Calculated properties

Pca2₁ HfO2 with 18.8% Yb on cation sites, compensated by vacancies on 4.69% of O sites, unstressed, disorder represented by a single Hf26Yb6O61 quasirandom cell by r2SCAN+rVV10 (remark: the polar phase is strongly distorted; a more distorted form of the stress-free polar phase is lower) => effective CN of Yb 6.8, average length of bonds to Yb 2.258 Å, effective CN of Hf 6.5, average length of bonds to Hf 2.126 Å, effective CN of O 3.4, average length of bonds to O 2.145 Å